Computed values

We ran PET-OMAD-S (machine-learned potential) on ordered YTa0.5Nb0.5O4 in P2, No. 3 (at 12 GPa) and found that its volume is 11.3 Å3/atom.

We ran LDA on PbGe in I-4m2, No. 119 (on the lattice of SnGe) and found that its DOS near E_F (about ±0.2 eV) is 0.413 states/eV per atom and its ⟨v_F⟩ is 13.14 10⁵ m/s.